First-principles data

1. rhombohedral tungsten titanium molybdenum carbide WTi₂Mo₂C₅ [R3m], -3.6% biaxial strain in the (0001) plane: MS0 mean density of states in a window of roughly ±0.2 eV centred on EF 0.396 states/eV per atom
2. hexagonal silver nickel sulfide AgNiS₂ [P6₃/mmc]: PBEsol mean density of states in a window of roughly ±0.2 eV centred on EF 0.604 states/eV per atom